Sc4SnO8 (C2/m), on the lattice of Sc4GeO8 by TASK -> theoretical band gap 5.37 eV